crystal  space group  theory  result
Pd-Ag compound PdAg3  I4/mmm, no. 139  r²SCAN  mean Bader charge (Pd) -0.22 e; mean Bader charge (Ag) 0.07 e
Ni3S2 (nickel subsulfide)  Cmcm, no. 63  r²SCAN  mean Bader charge (Ni) 0.48 e; mean Bader charge (S) -0.72 e
TiSnSe4  C2/m  r2SCAN+rVV10  mean Bader charge (Ti) 1.75 e; mean Bader charge (Sn) 1.36 e; mean Bader charge (Se) -0.78 e
AlOF (aluminum oxyfluoride)  P4_12_12, no. 92  r²SCAN  mean Bader charge (Al) 2.60 e; mean Bader charge (O) -1.69 e; mean Bader charge (F) -0.91 e
CaMg2In9  P4/mmm  r²SCAN  mean Bader charge (Ca) 1.31 e; mean Bader charge (Mg) 1.46 e; mean Bader charge (In) -0.47 e
orthorhombic perovskite barium hafnium sulfide  -  r²SCAN  mean Bader charge (Ba) 1.54 e; mean Bader charge (Hf) 2.27 e; mean Bader charge (S) -1.27 e
Zr-Nb compound Zr2Nb  C2/m, no. 12  r²SCAN  mean Bader charge (Zr) 0.55 e; mean Bader charge (Nb) -1.09 e
Ag2CoTi2S6  C2/m  r²SCAN  mean Bader charge (Ag) 0.42 e; mean Bader charge (Co) 0.83 e; mean Bader charge (Ti) 1.79 e; mean Bader charge (S) -0.87 e
lithium calcium protactinium fluoride (LiCaPaF8)  I-4, no. 82  r²SCAN  mean Bader charge (Li) 0.92 e; mean Bader charge (Ca) 1.71 e; mean Bader charge (Pa) 3.32 e; mean Bader charge (F) -0.74 e
V2Mn3Ge2  R3m  r²SCAN  mean Bader charge (V) 0.75 e; mean Bader charge (Mn) 0.11 e; mean Bader charge (Ge) -0.92 e
barium niobium oxide (Ba3Nb5O15)  P4/mbm, no. 127  r²SCAN  mean Bader charge (Ba) 1.63 e; mean Bader charge (Nb) 2.83 e; mean Bader charge (O) -1.27 e
rhombohedral sodium niobate  R3c, no. 161  r²SCAN  mean Bader charge (Na) 0.89 e; mean Bader charge (Nb) 2.87 e; mean Bader charge (O) -1.25 e